We ran PBE on CoPtSi2 (P21) (+0.75% biaxial strain in the (010) plane) and found that its average DOS within approximately ±0.2 eV of the Fermi level is 0.405 states/eV per atom, its ΔE vs. the undeformed cell is 0.640 meV atom⁻¹ and its mean in-plane stress σ∥ (positive = tensile) is 1.086 GPa.
When Mg2CdO3 (Immm) is calculated with RPBE+D3 (remark: doubtful: it includes the strain energy of another functional's geometry), the formation energy from the elements is -2.03 eV per atom.
When LiBaF3 (Pm-3m) is calculated with PBE, the lowest Γ-point phonon frequency excluding acoustic modes (imaginary reported as negative) is 107.7 1/cm, the mean electronic dielectric constant ε∞ is 2.589, the n_avg (long-wavelength limit, mean over directions) is 1.609 and the refractive index difference ne − no is 0.000. Measurements on LiBaF3 (Pm-3m) find a refractive index of 1.64 (at 193 nm).
We ran HSE06@PBE on a sheet of GaSe and found that its calculated energy gap is 2.79 eV.